Calculated properties

r2SCAN run on H impurity at the Σ7 (321)[-111] symmetric tilt grain boundary of face-centered cubic Cu, 0.96 nm² per solute atom (remark: not checked against measurements) finished: interstitial-solute surface segregation energy, bulk Cu reference, as-cleaved solute position (negative for favorable segregation) = -0.75 eV
PBEsol run on ZrO₂ (polar orthorhombic Pca2₁) doped with Bi on 6.25% of the cation sublattice and charge-balanced by vacancies on 1.56% of O sites, no applied stress, one quasirandom Zr₃₀Bi₂O₆₃ supercell, single-domain homogeneous reversal, Pbcm-mediated, O crossing from one side of the cation planes to the other (remark: the same calculation in r2SCAN+rVV10 missed its lab check; real films switch at far lower fields) finished: forward intrinsic coercive field (maximum-slope estimate from the switching path) = 15.3 MV/cm, theoretical intrinsic coercivity from the steepest slope of the polarization-reversal path, backward = 13.6 MV/cm